Within r2SCAN with semicore states, an In atom (bonded to 6 O at 2.12 to 2.26 Å) in amorphous InGaZnO4 (cooled at 3 K/ps) (defect-free, quenched sample 1) (remark: such values missed their lab check, which had only other elements; a learned potential made the glass) is found to have a QCC C_Q for In-115 of -145 MHz.